{"compound": "Cd2ZnGaSi2As5S", "space_group": "P1, no. 1", "method": "HSEsol", "calculated E_g [eV]": 1.95}
{"compound": "FeRuSi2", "space_group": "P21", "method": "HSE06", "calculated E_g [eV]": 0.27}
{"compound": "LaMgTaO5", "space_group": "P4/nmm", "method": "HSE06", "calculated E_g [eV]": 4.52}
{"compound": "Li2HfAs2", "space_group": "P-3m1, no. 164", "method": "TASK", "calculated E_g [eV]": 0.24}
{"compound": "BaCuPH", "space_group": "P4/nmm", "method": "r2SCAN+rVV10", "calculated E_g [eV]": 0.00}
{"compound": "CoIrSb6", "space_group": "Pn-3, no. 201", "method": "HSE06", "calculated E_g [eV]": 0.44}
{"compound": "VO2F", "space_group": "Cc, no. 9", "method": "DD-r2SCANH", "calculated E_g [eV]": 4.21}
{"compound": "Mg2AlO2(BO3)", "space_group": "Pbam", "method": "HSE06", "calculated E_g [eV]": 7.26}